DFT results

MoNb2S8W (space group Pm, No. 6), antimony dopant on a niobium site (site 1 of 2), 1 in 4 by GFN1-xTB (tight binding) (remark: doubtful: it relaxed to a cell whose proportions differ from the given one's by over 8%) -> density of states within about 0.4 eV of the Fermi level 0.584 states/eV per atom